Computed values

Compound; Symmetry; Case; Theory; Remark; Electron effective mass m* [m0]
AlBNP; C2/m; under 5 GPa pressure; MN15-L; -; 0.51
C22H12N2O2S; P-1; at 4 GPa; TM; doubtful; 4.15
MgCdZn4Se6; P3m1; -; r2SCAN; -; 0.13
M'-LuTaO4; P2/c; (100)-plane biaxial strain: +2%, cell clamped out of plane; mBJ; doubtful; 2.87
NaNCO; R3m; -1.2% biaxial strain in the (0001) plane; PBEsol; -; 0.64
LaYSi2O7; C2/m; C2 ordering, 67% unlike pairs; WC; -; 0.65
Hf2SnSSe5; P3m1; (0001)-plane biaxial strain: +2%, cell clamped out of plane; rev-vdW-DF2; -; 0.47
C3H8ClNO4; P21/c; under 4 GPa pressure; r2SCAN+D3(BJ); -; 1.41
NaBiCl6; R-3m; -; r2SCAN; -; 0.53
C18H8N4O2; C2/m; -; r2SCAN+D3(BJ); doubtful; 1.46
Mg2AgF5; Cmcm; -; r2SCAN+D3(BJ); -; 0.57
C8H4N2; P21/c; at 1.5 GPa; rVV10; -; 1.59